{"formula": "Mg at the Σ9 (221)[1-10] symmetric tilt grain boundary in fcc Ir", "case": "one solute atom per 0.89 nm²", "xc": "DFT (PBEsol)", "remark": "the same calculation in r2SCAN missed its lab check", "solute segregation energy to the lowest-energy site from a substitutional site in bulk Ir (negative if bound) [eV]": -0.20}